Calculated properties

Within Meep, on r2SCAN with the gap of HSE06, bixbyite In₂O₃ in Ia3̄ is found to have a wire-grid extinction ratio at 248 nm of 7.2 dB and a wire-grid transmittance at 248 nm of 74 %.
Pt₂Se₄Th in P4/mnc was studied in Meep, on r2SCAN with the gap of HSE06, where its wire-grid extinction ratio at 248 nm equals 33.4 dB and its wire-grid transmittance at 248 nm equals 44 %.
Ba₂KNb₂O₁₂PbTi₂ in P4̄m2 was studied in Meep, on r2SCAN, where its wire-grid extinction ratio at 248 nm equals 41.4 dB and its wire-grid transmittance at 248 nm equals 42 %.
Within an index that was given by hand, AlCo₂Si in Fm3̄m (gap: HSE06, wavelength: 248, period: 100, width: 30, height: 150) (remark: with an index that was given by hand) is found to have a wire-grid extinction ratio at 248 nm of 60.2 dB, a wire-grid transmittance at 248 nm of 41 %, a film's refractive index n at 248 nm of 2.75 and a film's extinction coefficient k at 248 nm of 1.58.